{"compound": "LiCrHfS4", "space_group": "Imma", "method": "r²SCAN", "spin-orbit-corrected cohesive energy E_coh [eV atom⁻¹]": 4.77}
{"compound": "Sc2Ru5B2Sb", "space_group": "P4/mbm", "system": "99Ru Mössbauer effect", "method": "r²SCAN", "average Mössbauer isomer shift (IS) referenced to ruthenium metal [mm/s]": -0.32}
{"compound": "Cs2MnAuSe4", "space_group": "Amm2", "method": "r2SCAN+rVV10", "calculated band gap [eV]": 1.29}
{"compound": "C6H6Br2Cl2CuN4", "space_group": "P21/c", "method": "r2SCAN+rVV10", "absolute value of the nuclear quadrupole coupling constant of bromine [MHz]": 595, "Br NQR frequency ν_NQR (highest line) [MHz]": 298, "V_zz(Cl) [×10²¹ V/m²]": 10.5, "(V_xx − V_yy)/V_zz at the Cl site": 0.30, "absolute value of the nuclear quadrupole coupling constant of chlorine [MHz]": 20.8, "Cl NQR frequency ν_NQR (highest line) [MHz]": 10.6}